DFT results

## VW2Si6 in Immm, at 12 GPa
LDA results
density of states within about 0.2 eV of the Fermi level: 0.290 states/eV per atom

## Pd6FeAl2 in Fmmm
LDA results
density of states within about 0.2 eV of the Fermi level: 0.749 states/eV per atom
spin polarisation near the Fermi level: -55.78 %
largest spin moment on one atom: 3.048 μB

## Mg4Pd3Cu in R-3m
PBEsol results
density of states within about 0.2 eV of the Fermi level: 0.357 states/eV per atom
shear modulus (Hill average): 29.02 GPa
Young's modulus (Hill average): 79.15 GPa
elastic constant C11: 162.3 GPa
elastic constant C12: 72.43 GPa
elastic constant C13: 55.69 GPa

## ScPdGa in P63/mmc
HSE06 results
density of states within about 0.2 eV of the Fermi level: 0.296 states/eV per atom

## RuGe in C2/m, on the lattice of CoGe
rVV10 results
density of states within about 0.2 eV of the Fermi level: 0.790 states/eV per atom

## MgErIr4 in F-43m
HSE06 results
density of states within about 0.2 eV of the Fermi level: 0.662 states/eV per atom
spin polarisation near the Fermi level: 15.73 %
largest spin moment on one atom: 3.027 μB

## MgZnSe2 in P4/mmm
LDA (VWN) results
density of states within about 0.2 eV of the Fermi level: 0.307 states/eV per atom
mean Fermi velocity: 3.154 10⁵ m/s

## Ni3P2 in P-4m2, +3% uniaxial strain along [100], other dimensions held
HSE06 results
density of states within about 0.2 eV of the Fermi level: 0.434 states/eV per atom
energy relative to the unstrained cell: 6.386 meV/atom
uniaxial stress, positive in tension: 5.667 GPa

## Ca3MgZn2N2Sb2 in Pm, on the lattice of Ca3MgZn2N2As2
LDA results
density of states within about 0.2 eV of the Fermi level: 0.126 states/eV per atom

## BaAg2GeSi in I4mm
rSCAN results
density of states within about 0.2 eV of the Fermi level: 0.355 states/eV per atom

## Mo3CrAl2C2 in P3m1, +4.5% shear strain between [1-100] and [11-20]
TPSS results
density of states within about 0.2 eV of the Fermi level: 0.667 states/eV per atom

## Zr2V2B3 in C2/m, on the lattice of Zr2V2C3
N12 results
density of states within about 0.2 eV of the Fermi level: 0.806 states/eV per atom

## Sr2Ti2Sb2OF2 in I4/mmm, +2% biaxial strain in the (001) plane, other dimensions held
BLYP results
density of states within about 0.2 eV of the Fermi level: 0.455 states/eV per atom

## NbRu2Cu in P4/mmm, on the lattice of NbRu2Pt
PBEsol results
density of states within about 0.2 eV of the Fermi level: 1.055 states/eV per atom
mean Fermi velocity: 3.157 10⁵ m/s

## W4Ru3Al in Pmmm
TPSS results
density of states within about 0.2 eV of the Fermi level: 1.105 states/eV per atom

## NaAu3VTe4 in P-43m
r²SCAN results
density of states within about 0.2 eV of the Fermi level: 0.318 states/eV per atom
spin polarisation near the Fermi level: 92.26 %
largest spin moment on one atom: 1.577 μB

## Sc2Ag2Cu2InSn in P-4m2
PBEsol results
density of states within about 0.2 eV of the Fermi level: 0.237 states/eV per atom
shear modulus (Hill average): 34.97 GPa
Young's modulus (Hill average): 94.51 GPa
elastic constant C11: 175.6 GPa
elastic constant C12: 44.83 GPa
elastic constant C13: 96.32 GPa

## Ta2WMoN4 in P3m1, at 4 GPa
TPSS results
density of states within about 0.2 eV of the Fermi level: 0.300 states/eV per atom

## AuPSe2 in Pm
vdW-DF3-opt2 results
density of states within about 0.2 eV of the Fermi level: 0.129 states/eV per atom

## tetragonal rutile VO2
MS-PBEl results
density of states within about 0.2 eV of the Fermi level: 0.423 states/eV per atom
spin polarisation near the Fermi level: 100 %
largest spin moment on one atom: 1.129 μB

## Sr2Au4AgSn3 in P-4m2
r2SCAN-L results
density of states within about 0.2 eV of the Fermi level: 0.356 states/eV per atom

## Zr2Si in I4/mcm, +1.5% uniaxial strain along [001]
optB88-vdW results
density of states within about 0.2 eV of the Fermi level: 0.590 states/eV per atom

## Hf4TiMo in Amm2, at 8 GPa
optB88-vdW results
density of states within about 0.2 eV of the Fermi level: 1.204 states/eV per atom

## CaSc2Pt3 in P4/mmm, +3% uniaxial strain along [001], other dimensions held
r²SCAN results
density of states within about 0.2 eV of the Fermi level: 0.517 states/eV per atom
energy relative to the unstrained cell: 7.570 meV/atom
uniaxial stress, positive in tension: 4.489 GPa

## Mn2Se3 in P21/m
LDA results
density of states within about 0.2 eV of the Fermi level: 0.807 states/eV per atom
spin polarisation near the Fermi level: -9.27 %
largest spin moment on one atom: 3.659 μB

## VTaGe in I4/mmm, on the lattice of HfTaGe
SCAN+rVV10 results
density of states within about 0.2 eV of the Fermi level: 0.829 states/eV per atom
spin polarisation near the Fermi level: 29.30 %
largest spin moment on one atom: 2.129 μB

## AgCo3Al4 in P4/mmm
LDA (VWN) results
density of states within about 0.2 eV of the Fermi level: 0.490 states/eV per atom

## LiYbAg2Sb2 in P-3m1, +1.5% biaxial strain in the (0001) plane
r2SCAN+SOC results
remark: doubtful: the average over energy may be far from the value at the Fermi level itself, and can even change the other way
density of states within about 0.2 eV of the Fermi level: 1.775 states/eV per atom

## MgLa2VO6 in R-3
WC results
density of states within about 0.2 eV of the Fermi level: 0.433 states/eV per atom
spin polarisation near the Fermi level: 100 %
largest spin moment on one atom: 0.912 μB

## Nb4Mn3Fe in Pmmm, +0.8% biaxial strain in the (010) plane
PBEsol results
density of states within about 0.2 eV of the Fermi level: 0.638 states/eV per atom
spin polarisation near the Fermi level: 43.01 %
largest spin moment on one atom: 0.839 μB
energy relative to the unstrained cell: 1.601 meV/atom
mean in-plane stress, positive in tension: 2.549 GPa

## Rh5Ni in P-3m1
HSE06 results
density of states within about 0.2 eV of the Fermi level: 0.700 states/eV per atom
spin polarisation near the Fermi level: 10.12 %
largest spin moment on one atom: 1.323 μB

## LaB4C4 in P-6m2, -1.2% biaxial strain in the (0001) plane
MS1 results
density of states within about 0.2 eV of the Fermi level: 0.403 states/eV per atom
energy relative to the unstrained cell: 6.812 meV/atom
mean in-plane stress, positive in tension: -6.995 GPa